DFT results

CoC₃₄O₄ in R3̄m, no. 166 / r²SCAN+rVV10 / avg. Bader charge (Co) 0.64 e / avg. Bader charge (C) 0.12 e / avg. Bader charge (O) -1.19 e
HfNb₂Mo₂ in Cmcm, no. 63 / r²SCAN / Im ε_inter at ħω = 3 eV 19 / Im ε_inter at ħω = 5 eV 16